Simulation summary

With rev-vdW-DF2, we obtain for an isolated Os adatom on a 1T-HfS2 monolayer (remark: the same calculation in r2SCAN+rVV10 missed its lab check on metal adatoms) an adsorption energy referenced to the isolated gas-phase atom (negative if bound) of -5.228 eV.
With RPBE, we obtain for Nb/Os(0001) (single adatom) (remark: the same calculation in r2SCAN+rVV10 missed its lab check on metal adatoms) an adsorption energy referenced to the isolated gas-phase atom (negative if bound) of -6.574 eV.
With r2SCAN+rVV10, we obtain for Co/Cu(100) (single Co adatom, 0.25 ML S) (remark: this method missed its lab check on metal adatoms; the added element's arrangement is assumed) an adsorption energy referenced to the isolated gas-phase atom (negative if bound) of -3.796 eV.
With rev-vdW-DF2, we obtain for one Nb adatom on a single-layer h-BN sheet (remark: the same calculation in r2SCAN+rVV10 missed its lab check on metal adatoms) an adsorption energy referenced to the isolated gas-phase atom (negative if bound) of -1.052 eV.
Calculations on a single Na atom adsorbed on the bare Ta-terminated θ-TaN(0001) surface with rev-vdW-DF2 (remark: the same calculation in r2SCAN+rVV10 missed its lab check on metal adatoms) yield an adsorption energy referenced to the isolated gas-phase atom (negative if bound) of -2.286 eV.
With HSE06+D3(BJ)//r2SCAN+rVV10, we obtain for a single N adatom on the bare anatase TiO2(101) surface (remark: not checked against measurements) an adsorption energy referenced to the isolated gas-phase atom (negative if bound) of -2.092 eV.
Calculations on a single adsorbed tungsten atom on (111)-oriented silver strained 3% in biaxial tension with r2SCAN+rVV10 (remark: this method missed its lab check on metal adatoms) yield an adsorption energy referenced to the isolated gas-phase atom (negative if bound) of -2.395 eV.
With r2SCAN+rVV10, we obtain for a lone Ni adatom on 1.5% biaxially compressed Al(111) (remark: this method missed its lab check on metal adatoms) an adsorption energy referenced to the isolated gas-phase atom (negative if bound) of -3.806 eV.
With r2SCAN+rVV10, we obtain for F/Ir(110) (single adatom) (remark: not checked against measurements; the program warned about an electronic state; the slab's magnetism may be an artefact) an adsorption energy referenced to the isolated gas-phase atom (negative if bound) of -3.974 eV.
With RPBE, we obtain for a single Fe adatom on Ru(0001) (remark: the same calculation in r2SCAN+rVV10 missed its lab check on metal adatoms) an adsorption energy referenced to the isolated gas-phase atom (negative if bound) of -3.743 eV.
Calculations on a single Cu adatom on one layer of pseudomorphic Co on Rh(111) with DFT (PBEsol) (remark: the same calculation in r2SCAN+rVV10 missed its lab check on metal adatoms; the added element's arrangement is assumed) yield an adsorption energy referenced to the isolated gas-phase atom (negative if bound) of -3.574 eV.
With r2SCAN+rVV10, we obtain for a lone In adatom on pristine Ge(100) (asymmetric dimers, p(2×2) periodicity) (remark: this method missed its lab check on metal adatoms; may depend on the cell and k-mesh) an adsorption energy referenced to the isolated gas-phase atom (negative if bound) of -2.516 eV.
Calculations on an isolated Cl adatom on a 1T-PtSe2 monolayer with HSE06+D3(BJ)//r2SCAN+rVV10 (remark: not checked against measurements) yield an adsorption energy referenced to the isolated gas-phase atom (negative if bound) of -1.242 eV.
With r2SCAN+rVV10, we obtain for an isolated N adatom on a 1T-SnS2 monolayer (remark: not checked against measurements; the adatom is metastable, as it's lower once it enters or rearranges the surface) an adsorption energy referenced to the isolated gas-phase atom (negative if bound) of -2.056 eV.
Calculations on an isolated Cl adatom on the bare RuO2(110) surface with r2SCAN+rVV10 (remark: not checked against measurements; the slab's magnetism may be an artefact) yield an adsorption energy referenced to the isolated gas-phase atom (negative if bound) of -2.991 eV.
Calculations on one Na adatom on a diamond(111) surface whose top C atoms each carry one H with HSE06+D3(BJ)//r2SCAN+rVV10 (remark: the same calculation in r2SCAN+rVV10 missed its lab check on metal adatoms) yield an adsorption energy referenced to the isolated gas-phase atom (negative if bound) of -0.295 eV.
With DFT (PBEsol), we obtain for a single W adatom on the Ta_0.75Pd_0.25 top layer of Ta(110) (remark: the same calculation in r2SCAN+rVV10 missed its lab check on metal adatoms; the added element's arrangement is assumed) an adsorption energy referenced to the isolated gas-phase atom (negative if bound) of -6.907 eV.
With RPBE, we obtain for W on Pt(111)-supported pseudomorphic bilayer Ag (one adatom) (remark: the same calculation in r2SCAN+rVV10 missed its lab check on metal adatoms; the added element's arrangement is assumed) an adsorption energy referenced to the isolated gas-phase atom (negative if bound) of -1.910 eV.
Calculations on a single O adatom on monolayer MoSe2 with HSE06+D3(BJ)//r2SCAN+rVV10 (remark: not checked against measurements) yield an adsorption energy referenced to the isolated gas-phase atom (negative if bound) of -2.280 eV.
Calculations on a single Sn adatom on W(110) with DFT (PBEsol) (remark: the same calculation in r2SCAN+rVV10 missed its lab check on metal adatoms) yield an adsorption energy referenced to the isolated gas-phase atom (negative if bound) of -4.812 eV.
Calculations on a lone Sb adatom on TiN(111) with O filling all the sites that the next N layer would occupy with rev-vdW-DF2 (remark: not checked against measurements; an idealized termination) yield an adsorption energy referenced to the isolated gas-phase atom (negative if bound) of -1.036 eV.
Calculations on Pd/Au(111) (single adatom) with DFT (PBEsol) (remark: the same calculation in r2SCAN+rVV10 missed its lab check on metal adatoms) yield an adsorption energy referenced to the isolated gas-phase atom (negative if bound) of -3.237 eV.